crystal	space group	case	functional	remark	result	expt.
PbGeO3	Cm	-	PBEsol+D3(BJ)	doubtful: it includes the strain energy of another functional's geometry	E_form -1.33 eV/atom	-
rhombohedral graphite (C)	-	started as R-3m (form 2)	rev-vdW-DF2	-	density ρ 2.288 g/cm³; nearest-neighbor distance averaged over all atoms 1.425 Å; lattice parameter a 2.468 Å; lattice constant c 9.913 Å; minimum C–neighbor distance d_min 1.425 Å	a = 2.461, c = 10.061 Å (graphite β, rhombohedral, hexagonal axes); C (phase not stated): density 3.5 g/cm³ (293 K, higher of two allotrope values)